First-principles data

crystal  space group  theory  remark  net magnetic moment [μB per atom]
silver tin antimonide (AgSn2Sb3)  P-3m1, #164  r2SCAN  -  0.0
lanthanum silver oxide (La3AgO6)  P2/m, #10  r2SCANh  -  0.0
zinc tin oxide (Zn2SnO4)  Pnma, #62  HSE06  -  0.0
G-phase Fe16Ta6Si7  -  r2SCAN  the magnetic order is undecided  0.9
Cs7O2I3  Cmmm, #65  r2SCAN+rVV10  -  0.0
chalcopyrite ZnGeSb2  I-42d, #122  PBEsol  -  0.0
W5Al intermetallic  Cmmm, #65  r2SCAN  -  0.0
barium tantalum sulfide (Ba2TaS4)  I4/mmm, #139  r2SCAN+rVV10  -  0.0
cerium holmium oxide (Ce6HoO12)  R-3, #148  r2SCAN  4f moments left out; the magnetic order is undecided  0.2
Ge3P4  I-42m, #121  r2SCAN  -  0.0
potassium copper chloride (K2CuCl5)  I4mm, #107  optB86b-vdW  -  0.0
lithium vanadium nitride (LiVN2)  Pna21, #33  r2SCAN  -  0.0
Ti5CaSr2Ba2O15  Pm, #6  r2SCAN  -  0.0
Rb2SiS3  C2/m  r2SCAN+rVV10  -  0.0
HgTl5Te2  I4/mcm  r2SCAN  -  0.0
cesium erbium copper sulfide (CsEr2Cu3S5)  Cmcm, #63  HSEsol  4f moments left out  0.0
Sc2IrZn intermetallic  Fm-3m, #225  r2SCAN  -  0.0
lanthanum iridium silicide (La3IrSi2)  Pnma, #62  r2SCAN  -  0.0
InMnTeO6  Pc, #7  r2SCAN+U  the magnetic order is undecided  0.0
elpasolite BiNaCs2Br6  -  r2SCAN+rVV10  -  0.0
SrPtB2O6  R-3, #148  r2SCAN  -  0.0
manganese palladium sulfide (Mn5PdS8)  C2/m, #12  r2SCAN  the magnetic order is undecided  0.0
Fe5Co6Al intermetallic  I4/mmm, #139  r2SCAN  -  2.1
Ge2MoO5  P21/c, #14  r2SCAN  -  0.0